{"formula": "A15 V3Ge", "case": "point defect Re_Ge, 1 of 8 replaced", "xc": "HSE06", "density of states within about 0.4 eV of the Fermi level [states/eV per atom]": 0.769}